Computed values

DFT (PBE) gives the (10-11) surface of BaPt2 in P6/mmm a vacuum work function of 3.8 eV.
DFT (r2SCAN) predicts that the (01-12) surface of Li2Sr3Rh7 in R-3m has a vacuum work function of 3.2 eV.